{"formula": "C54 niobium disilicide", "sg": "#70", "xc": "AM05", "DOS at the Fermi level [states/eV per atom]": 0.325}